Computed values

r2SCAN meta-GGA gives TaSbO5 (Cc) a G of 87 GPa and a Young's modulus of 216 GPa.